Simulation summary

Crystal, Symmetry, Functional, Result
In₂ScY, Fm3̄m, r²SCAN, volume-normalized absorption cross section of a small nanosphere in water (400–700 nm) 14 μm²/μm³; volume-normalized absorption cross section of a small nanosphere in water (700–1350 nm) 4.2 μm²/μm³
MgRh2P2, I4/mmm, r²SCAN, formation enthalpy -0.75 eV atom⁻¹
F₅KLiRh, C2/c, r2SCAN+SOC, VB spin splitting 0.00 meV; α (VB spin splitting) 0.00 eV Å; conduction-band spin splitting 0.00 meV; conduction-band spin-splitting coefficient α 0.00 eV Å
KFe₄HC₁₃O₁₃, Cc, r2SCAN+rVV10, mean Bader basin volume V_Bader of K 20.4 Å³; mean Bader basin volume V_Bader of Fe 9.2 Å³; mean Bader basin volume V_Bader of H 6.3 Å³; mean Bader basin volume V_Bader of C 9.4 Å³; mean Bader basin volume V_Bader of O 18.6 Å³